Calculations on a Si dangling bond (backed by two O and one Si) with added O near the interface of SiO2 on Si0.75Ge0.25(110) strained to Si (z = 1.4 Å into amorphous SiO₂, with z = 0 at interface 1) with HISS (remark: one site in one model; shallow levels aren't counted; a lower structure may be missing; the passivant also bonds to other atoms) yield a stable charge across the gap of Si0.75Ge0.25 of -1 e.